DFT results

SCAN predicts that UO (space group Fm-3m) has a U spin moment of 1.58 μB.
In the lab, URu2Si2 (I4/mmm) shows an ordered moment of 0.03 μB (for U, approximate saturation moment). PBE0 predicts that URu2Si2 (space group I4/mmm, No. 139) has a U spin moment of 2.36 μB.
MS2 predicts that tetragonal triuranium silicide has a U spin moment of 0.00 μB.
DFT-PBEsol predicts that uranium tetraboride (space group P4/mbm, No. 127) has a U spin moment of 0.00 μB.